crystal, symmetry, system, method, T_C^MFA (HSE06 total-energy mapping) [K], HSE06 Weiss constant from a fit to ordered spin states [K], "spin-wave bandwidth (HSE06, total-energy mapping) [meV]", D_sw (HSE06 energy mapping) [meV Å²]
Sr3V5O12, "Ia-3d, No. 230", transition: Curie, HSE06 fit to orders, 101, 93, 75, 75